DFT results

monoclinic HfO2, complex formed by carbon substituting for oxygen and lanthanum substituting for hafnium (C(O)–La(Hf)), O site with 4 Hf ligands, mean bond length 2.20 Å, net spin moment 0 μB when the charge is -1 and 1 μB when it is -2, metastable geometry at charge -1 by DD-r²SCAN (remark: a lower electronic state was found; the host also self-traps holes; such values missed their lab check) -> full width at half maximum of the emission band at 0 K for hole capture at charge -2 0.47 eV
amorphous ternary oxide containing indium and gallium in a mole ratio of 3 to 1, O atom (of a hydroxyl; neighbours Ga at 2.05 Å (which has 6 O), In at 2.15 Å (6 O); H at 0.973 Å; 0.97 Å from the defect) at interstitial H (charge +1; as a hydroxyl; nearest metals Ga at 2.2 Å, In at 2.6 Å, In at 3.0 Å, Ga at 3.1 Å and In at 3.2 Å), broadening of 1 eV, energy axis shifted so the ZnO peak matches experiment by r²SCAN with half a core hole (remark: such values missed their lab check; a learned potential made the glass) -> O K-edge absorption onset at a cross section of 0.25 Mb 533.20 eV, centre of gravity of the oxygen K-edge X-ray absorption spectrum over 528–548 eV 540.02 eV, location of the 1st of 5 maxima in the O K-edge absorption cross-section 536.0 eV, O K-edge absorption peak energy (2nd of 5 peaks) 538.5 eV, O K-edge absorption peak energy (3rd of 5 peaks) 541.1 eV, photon energy of the 4th of 5 absorption maxima at the oxygen K edge 543.7 eV
hydroxylated anatase TiO2(001), with 4.7 terminal OH per nm², Cl atom (in Cl3Zr; bonded to Zr; accepting an H bond from O; one of 3 alike) of the adsorbed product of the step O-H* + ZrCl4 → O-ZrCl3* + HCl, coverage 0.78 per nm² by r²SCAN on r²SCAN+rVV10 geometries (remark: the real surface's full reconstruction is left out; the product may have lower forms) -> net Bader charge of the chlorine atom in the ground state -0.66 e, QTAIM charge of Cl in the presence of the core hole, including the hole's charge 0.07 e, adsorbate's uptake of Bader electrons in response to core ionisation (overstates the charge transfer) 0.19, range of initial-state Cl 2p3/2 core-level shifts among like atoms (max − min) 0.60 eV
clean β-Si3N4(0001) surface, F atom (bonded to C; one of 3 alike) of intact adsorbed CF4, adsorbate coverage of 0.67 per nm² by r²SCAN on r²SCAN+rVV10 geometries (remark: the surface is metastable, as it has a lower form; at best metastable, as a reacted form is lower) -> net Bader charge of the fluorine atom in the ground state -0.64 e
In-Ga-Zn oxide (amorphous, 1:1:4 metal atomic ratio), interstitial H (charge 0; as H on metal; nearest metals Zn at 1.7 Å, Zn at 1.7 Å, Zn at 3.3 Å, Ga at 3.4 Å and In at 3.5 Å) by hybrid DFT (HSE06) (remark: not checked against measurements; a learned potential made the glass; the structure isn't a minimum in HSE06) -> energy gained per defect on disproportionation into the two neighbouring charge states, positive if this form is never stable, hydride only at -1 2.46 eV
NH3* → NH2* + H* on Ru(0001) precovered with 9.8 CO/nm², cell cross-section 1.02 nm^2 by rev-vdW-DF2 (remark: not checked against measurements) -> reaction energy with each species adsorbed separately 0.50 eV
alpha-Ge, sulfur-vacancy complex (S(Ge)–V(Ge)), at the measured lattice, charge +1, spin 1/2, about Cs symmetry, nucleus: Ge with 4 Ge at 2.45 to 2.46 Å, 4.16 Å from the atom with the most spin by DD-PBE0 on HSE06 geometries (remark: probably depends on the cell's size; sensitive to the k-mesh) -> ∫(ρ↑ − ρ↓) dV over the atom's Voronoi cell 0.032 electrons
α-cristobalite SiO2(101) with 4.9 single silanols per nm², etch step (*O)SiF3 + HCl(g) + NH3(g) → *OH + NH3(g) + SiClF3(g) (HCl breaking the last Si-O back bond, with NH3 as the proton's relay; once the site has reacted with 2 HF), 1.63 nm² cell by HSE06-D3(BJ)//r²SCAN+rVV10 -> calculated initial thin-slab band gap including surface states 7.73 eV, position of the slab's highest filled level prior to reaction, with the vacuum level set to zero -9.20 eV, E_LUMO − E_vac of the slab before reaction -1.47 eV, calculated electronic gap of the thin product slab (surface states included, no gas-phase products present) 7.58 eV, vacuum-referenced energy of the slab's highest occupied state after reaction and desorption of any volatile product -8.97 eV, vacuum-referenced energy of the slab's lowest unoccupied state after reaction and desorption of any volatile product -1.39 eV